BiGa on an Al₂O₃ substrate was studied in r²SCAN with HSE06 band edges (remark: a learned potential made the glass; doubtful), where its E_F − E_v at the interface equals 4.21 eV. TaSi₃ on a HfO₂ substrate was studied in r²SCAN with HSE06 band edges (remark: a learned potential made the glass; doubtful), where its E_F − E_v at the interface equals 3.88 eV. amorphous Ga0.8Si0.2O1.6 on GaN was studied in r²SCAN with hybrid band edges (remark: a learned potential made the glass), where its hole tunneling barrier equals 1.42 eV. Within r²SCAN+rVV10 with HSE06 band edges, a ZrGe₂(010) (Cmcm)/Pb₂ZrTiO₆(110) (I4mm) [perovskite (100)] stack (remark: this method failed a lab check: a barrier's change between two metals on one substrate) is found to have an E_F − E_v at the interface of 3.07 eV.